Simulation summary

According to rev-vdW-DF2, the reaction Ru(dmbd)(CO)3* → Ru(dmbd)(CO)2* + CO* on Ru(0001) precovered with 7.5 NH per nm² (1.59 nm² cell, dmbd: 2,3-dimethylbutadiene) has a Ru–C distance in the transition state, breaking bond of 2.75 Å, an absolute value of the transition-state imaginary frequency, frozen slab of 54 1/cm, a net charge on the adsorbate at the saddle point (Bader partitioning) of -1.49 e and an E_ZPE(TS) − E_ZPE(IS) of -0.04 eV.